How well do first-principles methods describe simple cubic P?

Bulk modulus: calculated: optB88-vdW 105.8 GPa; HSE06+D3(BJ) 158.6 GPa; r2SCAN+D3(BJ) 128.7 GPa; rVV10 101.7 GPa; DFT (LDA) 124.3 GPa; r2SCAN+rVV10 122 GPa | expt.: 95 GPa (simple cubic, powder, high-pressure phase, extrapolated to zero pressure, diamond anvil XRD); 70.7 GPa (6-coordinate, high-pressure phase)